LAK gives Ta2NbN3 (space group P-6) a N(E) within ~0.2 eV of E_F of 0.086 states/eV per atom.